[EAM (force field)] tetragonal CoNi₃Cu₄ [P4mm, tetragonal]: bulk modulus = 137 GPa
[DFT-HSE06] Sr3Ir [P6322]: bulk modulus = 22 GPa